Simulation summary

Formula  Symmetry  Case  Method  Remark  Result  measured
monoclinic Se3Cl2  P2_1/c  -2.4% [100] uniaxial strain  r2SCAN+D3(BJ)  -  theoretical band gap 1.80 eV  -
hexagonal WSe2 (tungsten(IV) selenide)  P6_3/mmc  constrained to the HfSe2 lattice  rVV10  doubtful: the gap is so narrow that the bands may be crossed or inverted  theoretical band gap 0.03 eV  unstrained WSe2 (2H): band gap 1.2 eV (indirect, bulk, approximate)
AgCu2Sn  F-43m  on the lattice of AgCu2Ga  optB88-vdW  -  density of states within about 0.2 eV of the Fermi level 0.204 states/eV per atom; mean Fermi velocity 12.92 10⁵ m/s  -
trigonal Sc2InN3  P-3m1  -  DFT (PBE)  -  mean electron mass 0.36 electron masses  -
simple cubic elemental antimony  -  at p = 4 GPa  DFT (PBE)  doubtful  density of states within about 0.2 eV of the Fermi level 0.459 states/eV per atom  -
orthorhombic NiCuZn2  Pmmm  under biaxial strain of +2.4% in the (010) plane  vdW-DF-cx  without LO-TO splitting  top optical phonon 258 cm⁻¹  -
trigonal Li3Ag3NAs  P3m1  -  r2SCAN meta-GGA  doubtful: it includes the strain energy of another functional's geometry  energy of formation 0.01 eV per atom  -
ordered WS1.5Se0.5  -  nanosheet, +4% uniaxial strain along the shortest lattice vector, other dimensions fixed  DFT-LDA  doubtful  ionization potential 5.37 eV  -
tetragonal CoPt2Si6  I4/mmm  applied [100]–[001] shear of +4.5%  DFT (PBE)  -  density of states within about 0.2 eV of the Fermi level 0.176 states/eV per atom; energy relative to the unstrained cell 4.832 meV/atom; shear stress 2.266 GPa  -
fcc gold  -  -  r2SCAN meta-GGA  -  density of states within about 0.2 eV of the Fermi level 0.271 states/eV per atom; mean Fermi velocity 14.23 10⁵ m/s; shear modulus (Hill average) 19.13 GPa; Young's modulus (Hill average) 55.13 GPa; elastic constant C11 170.5 GPa; elastic constant C12 147.8 GPa  shear modulus 28 GPa (fcc, polycrystal), Young's modulus 79 GPa (annealed), C11 191 GPa (cubic, single crystal, 298 K, adiabatic), C12 163 GPa (fcc, 298 K)
monoclinic PtNi3  C2/m  -0.5% [001] uniaxial strain  DFT (PBE)  -  longest distance from Ni to its first shell of neighbours 2.649 Å; mean transverse strain 0.154 %  -
monoclinic Mg2CdZnO4  C2/m  under biaxial strain of -1% in the (100) plane  DFT-LDA  doubtful: it includes the strain energy of another functional's geometry  energy relative to the unstrained cell -1.151 meV/atom  -
rhombohedral Zr2Rh4AlSb  R-3m  under biaxial strain of -1% in the (0001) plane  DFT (PBEsol)  -  volume 16.1 Å³ per atom  -
rhombohedral VNbCSi  R3m  -  MACE-MPA-0 (machine-learned potential)  -  elastic constant C44 60.34 GPa; Poisson's ratio (Hill average) 0.334; longitudinal speed of sound in a polycrystal 6.709 km/s; transverse speed of sound in a polycrystal 3.352 km/s; elastic Debye temperature 475.4 K  -
rhombohedral Zn2SnSiO6  R3  -  LDA (VWN)  -  theoretical band gap 2.41 eV  -
rhombohedral ordered Li0.8Na0.2F  R-3m  -  DFT (PBE)  -  theoretical band gap 7.47 eV  -
orthorhombic HfGe3O8  Immm  constrained to the TiGe3O8 lattice  vdW-DF-cx  -  theoretical band gap 1.61 eV  -
cubic KCaZrTaO6  F-43m  at p = 2 GPa  DFT (PBEsol)  -  volume 13.1 Å³ per atom  -
monoclinic TiWAl6  C2/m  constrained to the TiWGa6 lattice  DFT (PBE)  -  density of states within about 0.2 eV of the Fermi level 0.247 states/eV per atom  -
trigonal ordered Mg0.25Zn0.75O  P3m1  -3% [0001] uniaxial strain, lateral dimensions fixed  rigid-ion Morse (force field)  -  energy relative to the unstrained cell 5.150 meV/atom; uniaxial stress, positive in tension -4.572 GPa  -
WMo  Cmmm  +3% biaxial strain in the (010) plane  DFT-LDA  -  density of states within about 0.2 eV of the Fermi level 0.561 states/eV per atom; mean Fermi velocity 7.897 10⁵ m/s; energy relative to the unstrained cell 41.54 meV/atom; mean in-plane stress, positive in tension 13.88 GPa  -
cubic CuZr  Pm-3m  under biaxial strain of -1% in the (111) plane  DFT (PBEsol)  doubtful: the average over energy may be far from the value at the Fermi level itself, and can even change the other way  density of states within about 0.2 eV of the Fermi level 1.351 states/eV per atom  -
rhombohedral MgSnO3 (magnesium metastannate)  R3m  under biaxial strain of +2% in the (0001) plane, other dimensions fixed  rev-vdW-DF2  -  lowest optical phonon at the zone centre (negative if imaginary) 37.57 cm⁻¹  -
hexagonal La4CdOS6  P6_3mc  -  r2SCAN meta-GGA  -  lowest optical phonon at the zone centre (negative if imaginary) 38.69 cm⁻¹  -